Simulation summary

Compound & Space group & Theory & Remark & Result \\
\hline
monoclinic InGaAlSb$_3$ & Cm & MACE-MPA-0 (machine-learned potential) & - & bulk modulus K 47 GPa \\
cubic germanium tetrafluoride (GeF$_4$) & I-43m & vdW-DF-cx & without LO-TO splitting & highest phonon wavenumber at q = 0 (without LO–TO splitting) 703 cm⁻¹ \\
orthorhombic La$_4$NiAl$_3$ & Pmm2 & HSE & - & theoretical E$_{gap}$ 0.0 eV \\
MnPdCuGe2 & I-4m2 & r²SCAN & - & theoretical density 7.680 g/cm³; average nearest-neighbor distance 2.519 angstrom; unit-cell edge length a 3.800 angstrom; c 11.09 angstrom; mean Mn-site bond distance (CN = 16) 3.146 angstrom \\
tetragonal Cd$_2$Cu & I4/mmm & TM & - & theoretical E$_{gap}$ 0.0 eV \\
Sr2CaRuO6 & I4/m & mBEEF & - & atomic volume 14 Å³ per atom \\
TiTeSe4 & C2/m & HSE06+D3(BJ) & - & enthalpy of formation -0.6 eV/atom \\
rhombohedral In$_3$Al$_4$As$_7$ & R3m & HSE & - & unit-cell edge length a 4.144 angstrom; c 71.18 angstrom; theoretical density 4.597 g/cm³; average nearest-neighbor distance 2.494 angstrom \\